formula  space group  measured  method  remark  result
Ti4ZnAlN2  P-6m2  -  DFT-PBEsol  -  formation energy per atom -1.22 eV atom⁻¹
BaAg2SiSe4  I222  BaAg2SiSe4 (tetragonal, I-42m): density 5.631 g/cm³ (calculated from X-ray cell)  DFT-HSE06  -  density ρ 5.441 g/cm3; average distance from each atom to its closest neighbor 2.505 angstrom; lattice constant a 7.009 angstrom; b-axis lattice constant 7.276 angstrom; unit-cell edge length c 8.343 angstrom; mean interatomic distance between silver and its 2 nearest neighbouring atoms 2.612 angstrom
stannite-type CZGSe  -  -  PET-OMAD-S (machine-learned potential)  -  arithmetic mean of the Voigt and Reuss shear moduli 26.40 GPa; VRH Young's modulus 69.99 GPa; elastic constant C11 88.09 GPa; elastic constant C12 56.42 GPa; elastic constant C13 56.24 GPa; elastic constant C33 87.95 GPa
CoCu4  C2/m, No. 12  -  DFT-HSE06  doubtful  mean atomic volume 11.9 Å³ per atom
RuAl2  P4/mmm, No. 123  -  DFT-PBEsol  -  density of states within about 0.4 eV of the Fermi energy 0.400 states/eV per atom; highest Γ-point phonon frequency of the simulation cell 415.1 cm^-1
ordered ZnS0.2Se0.8  I4/mmm, No. 139  -  MACE-MPA-0 (machine-learned potential)  -  formation energy per atom -0.44 eV atom⁻¹
YbRu2P2  I4/mmm, No. 139  -  HISS  -  computed bandgap 0.00 eV
MgIn2SeSTe2  P1, No. 1  -  DFT-PBEsol  doubtful  low-frequency dielectric constant 11.1